monoclinic tungsten molybdenum silicide (W2MoSi6) [C2/m], neutral vacancy on the Si sublattice (VSi) (next to 5 Si and 5 W), 27-atom cell, from the pure elements
functional: r²SCAN
ΔE_f: 2.90 eV

tetragonal beryllium cadmium tin phosphide (BeCdSn2P4) [I-4]
functional: PBE
electron effective mass m*: 0.10 m₀

rutile HfO2, (001) surface, 14.6 Å film
functional: r²SCAN
surface energy per unit area: 2.10 J/m²

α-quartz GeO2 [P3221], (0001) surface, 9.5 Å film
functional: HSE06@PBE
electron affinity χ: 4.20 eV

In2B2N2AsP [Pm]
functional: revPBE
remark: doubtful: it includes the strain energy of another functional's geometry
ΔH_mix relative to InBNP (P3m1) and InBNAs (P3m1): 0.060 meV/atom

defect chalcopyrite Ga2ZnS4, Pb-on-Ga substitution (PbGa) (site 1 of 2), 1 in 10
functional: PBEsol
total spin moment per cell: 1 μB
largest local magnetic moment (spin contribution): 0.116 μB

Mo6SnS8 [R-3], Br substituting for S (3-fold site), 1 in 16
functional: r²SCAN
energy of substitution: 0.19 eV

LiZn intermetallic, slab model of the (111) surface, about 14 Å thick, with Cd for the outermost Zn
functional: LDA
computed band gap: 0.00 eV